Computed values

1. gas-phase dissociative electron attachment e⁻ + CH2(SiMe3)2 → (CH3)3SiCHSi(CH3)3⁻ + H, parent molecule: bis(trimethylsilyl)methane: CCSD(T)//ωB97X-D3(BJ) (remark: not checked against measurements) reaction threshold energy from thermochemistry at 0 K 2.58 eV
2. AsCuGeZr (P4/nmm), crystal structure from r2SCAN: PBEsol ⟨v_F⟩ 6.72 ×10⁵ m/s
3. ordered In₀.₇₅Al₀.₂₅As (P4̄3m), Co-on-In substitution, ordered structure, atoms exchanged with the bulk elements: r²SCAN+rVV10 with HSE06 band edges (remark: not checked against measurements) energy of defect formation with the Fermi level at the gap centre 1.69 eV, equilibrium charge state for a mid-gap Fermi level -1 e
4. gas-phase dissociative ionization e⁻ + InMe(hfac) → InMe + hfac⁺ (rearranged) + 2 e⁻, hfac: hexafluoroacetylacetonato: B2GP-PLYP-D3(BJ)//ωB97X-D3(BJ) (remark: not checked against measurements) reaction threshold energy from thermochemistry at 0 K 12.84 eV
5. clean IrO₂(110) surface, etch step CH3F(g) → CH3 (on 1 O) + F (on 1 Ir) (CH3F breaking its C-F bond), 1.20 nm² slab cell: r²SCAN+rVV10 (remark: a structure isn't fully relaxed) Bader atomic charge of the reacting iridium atom in the transition-state structure 1.87 e, Bader atomic charge of the reacting oxygen atom in the transition-state structure -0.84 e, Bader atomic charge of the reacting carbon atom in the transition-state structure 0.13 e, Bader atomic charge of the reacting fluorine atom in the transition-state structure -0.60 e
6. InF₃ (bulk) (R-3c), etch reaction InF3(s) + H(Me2amd)(g) → InF2(Me2amd)(g) + HF(g) (Me2amd = N,N'-dimethylacetamidinate): HSE06-D3(BJ)//r²SCAN+rVV10 (remark: only r2SCAN+rVV10 has a lab check's verdict) net reaction energy per atom removed 2.52 eV
7. cubic perovskite strontium titanium oxide, Pb-on-Sr substitution, dopant-favourable growth limit, (Δμ_Pb, Δμ_Sr) = (0, -4.51) eV with respect to the elements: r²SCAN with HSE06 band edges (remark: not checked against measurements) defect formation energy at the valence band maximum (q = 0) 0.15 eV, energy of defect formation with the Fermi level at the gap centre 0.15 eV
8. GaMe3 adsorbed on Ge(100)-(2×1), with one OH and one H on each dimer, and every OH on the same side of the row, coverage 0.78 per nm², intact: r²SCAN+rVV10 (remark: not checked against measurements; at best metastable, as a reacted form is lower in r2SCAN+rVV10) ΔE_ads (negative means binding) -1.07 eV
9. Al3Zr (I4/mmm), interstitial C, D023 structure: r2SCAN (remark: not checked against measurements) formation energy relative to the most stable C site in the extreme Al-rich limit, where a native defect has zero formation energy 0.10 eV, formation energy relative to the most stable C site in the extreme Zr-rich limit, where a native defect has zero formation energy 0.00 eV, relative formation energy of C (most stable site = 0) at chemical potentials midway between the two limits 0.00 eV
10. gas-phase abstraction Pt(MeCp)(CH3)3 + OH → Pt(cyclo[C(CH2)CHCHCHCH])(CH3)3 + H2O: transition-state theory with Eckart tunneling on PW6B95-D3(BJ)//ωB97X-D3(BJ) (remark: not checked against measurements) log10 k at 100 °C (high-pressure limit, k in cm³ molecule⁻¹ s⁻¹) -12.2, log10 k at 200 °C (high-pressure limit, k in cm³ molecule⁻¹ s⁻¹) -12.4, log10 k at 300 °C (high-pressure limit, k in cm³ molecule⁻¹ s⁻¹) -12.5, log10 k at 400 °C (high-pressure limit, k in cm³ molecule⁻¹ s⁻¹) -12.6
11. OH-terminated m-HfO₂(1̄11) (terminal OH: 2.3 nm⁻², bridging OH: 2.3 nm⁻²), N atom (bonded to 2 C and Zr, and to Hf of the surface) of intact adsorbed ZrCp(NMe2)3, at a coverage of 0.76/nm²: r²SCAN ΔSCF on r²SCAN+rVV10 geometries (remark: not checked against measurements) N 1s core-level shift relative to N bonded to 2 C and Zr in gas-phase ZrCp(NMe2)3 0.17 eV, initial-state part of the N 1s shift (relative to N bonded to 2 C and Zr in gaseous ZrCp(NMe2)3) 1.19 eV, final-state (screening) part of the N 1s shift (relative to N bonded to 2 C and Zr in gaseous ZrCp(NMe2)3) -1.02 eV
12. rutile stannic oxide (P4₂/mnm), N-on-O substitution, ground-state structure at each charge state q: HSE06 (remark: not checked against measurements) trace of the relaxation volume tensor for q = -1, E_F at the VBM 3.5 Å^3, ΔV_rel (q = -1, E_F = E_C) -5.3 Å^3, slope of defect formation energy vs. (001) biaxial tensile strain, charge state -1, Fermi level at VBM -54 meV/%, strain coefficient of the formation energy for uniaxial stress along [100], tension positive, charge state q = -1, E_F = VBM -11 meV/%
13. the gas-phase dissociative electron attachment e⁻ + SbCl2(NCO) → SbCl2⁻ + NCO: ωB97M-V//ωB97X-D3(BJ) (remark: not checked against measurements; a ground state's spin is unsure) reaction threshold energy from thermochemistry at 0 K 1.43 eV
14. amorphous In-Zn-O with In:Zn = 1:1, In atom (neighbours O at 2.08, 2.15, 2.16, 2.20, 2.23 and 2.28 Å; nearest metal In at 3.18 Å; 4.67 Å from the defect) at an O vacancy (charge +1; the missing O was bonded to 1 In and 3 Zn; nearest metals In at 1.8 Å, Zn at 1.9 Å, Zn at 2.2 Å, Zn at 2.6 Å and Zn at 3.3 Å): LAK on r²SCAN geometries (remark: a learned potential made the glass; it may ionize in a larger cell; this form is never the stable one in HSE06) s-projected atomic spin population (PAW sphere) 0.003 electrons, p-electron spin moment of the atom within its PAW sphere 0.003 electrons, net spin of d character in the atom's projector augmented-wave sphere 0.001 electrons
15. hydrogen atom replacing selenium in a free-standing 1T-SnSe₂ monolayer: rev-vdW-DF2 (remark: depends on the cell's size; not checked against measurements) E_form (neutral, H₂(g) and Se(s) reservoirs) 1.26 eV
16. amorphous InGaZnO₄ cooled from the melt at 270 K/ps, O atom (bonded to 1 In, 1 Ga and 1 Zn; 2.80 Å from the defect) at an O vacancy holding two H (charge +2; as one H on metal and a hydroxyl; the missing O was bonded to 2 Ga and 1 Zn; nearest metals Ga at 1.8 Å, Zn at 1.9 Å, Ga at 2.4 Å, In at 2.8 Å and Zn at 3.6 Å): HSE06 on r²SCAN geometries (remark: such values missed their lab check; a learned potential made the glass; includes a lasting rearrangement of the glass) C_Q (e²qQ/h) of ¹⁷O 5.23 MHz